Simulation summary

LaRh2B2C (space group I4/mmm), (100) surface, 3.9 Å film; r2SCAN meta-GGA (remark: doubtful: it includes the strain energy of another functional's geometry); surface energy: 1.85 J/m²
Hg3ZnSeSTe2 (space group Cm); r2SCAN meta-GGA; highest zone-centre vibration of the computed cell: 248.6 cm⁻¹; energy of mixing from Hg3ZnSe2Te2 and Hg3ZnS2Te2 in the Cm structure: 3.163 meV/atom
Ti3C2Ge (space group P63/mmc, No. 194), carbon-site boron (B_C), x_B = 8.33%; r2SCAN meta-GGA; lattice constant a: 3.103 Å; lattice constant c: 17.83 Å; mean distance from the doped site to its 6 nearest neighbours: 2.189 Å; change in volume per atom: 0.730 %
ordered Sc0.25In0.5Al0.25N(010) slab (space group Cm, No. 8), 3.4 Å thick layer; GGA-PBE (remark: doubtful: it includes the strain energy of another functional's geometry); surface energy: 1.21 J/m²
ordered Ga0.5In0.5As0.5Sb0.5 (space group R3m, No. 160), arsenic-site selenium (Se_As), 1 in every 7 substituted; GGA-PBE; lattice constant a: 4.428 Å; lattice constant c: 21.59 Å; mean distance from the doped site to its 4 nearest neighbours: 2.776 Å; change in volume per atom: 1.549 %
ordered Cd0.2Zn0.8S0.8Se0.2 (space group Cm, No. 8), neutral cadmium on the zinc site (Cd_Zn) (site 3 of 4), calculated in a cell of 30 atoms; SCAN; theoretical widest gap near the Fermi level: 1.122 eV; theoretical gap between filled and empty levels: 1.122 eV
Ba2CuH6 (space group Cmce, No. 64), hydrogen-site oxygen (O_H) (site 3 of 3), x_O = 8.33%; GGA-PBEsol; lattice constant a: 14.15 Å; lattice constant b: 5.820 Å; lattice constant c: 5.820 Å; mean distance from the doped site to its nearest neighbour: 1.918 Å
NaGaSiGeO6 (space group C2, No. 5); GGA-PBEsol; volume: 11.0 Å³ per atom